Calculated properties

low-density amorphous InGaZnO₄ (4.75 g/cm³), O atom (bonded to 3 In; 2.87 Å from the defect) at interstitial H (charge -1; as a hydroxyl; nearest metals In at 2.5 Å, Zn at 2.5 Å, In at 2.8 Å, Ga at 2.9 Å and In at 3.0 Å) by r2SCAN (remark: not checked against measurements; a learned potential made the glass; metals trap two of the electrons, and in HSE06 such forms are almost never as stable as charge +1; without the cell's charged background, about 0.2 eV higher per unit of positive charge; with the core hole its sign may differ) -> O 1s BE shift (initial state only) vs. mean O BE of the defect-free film -0.53 eV, initial-state O 1s core-level binding energy shift relative to the same atom in the defect-free structure -0.46 eV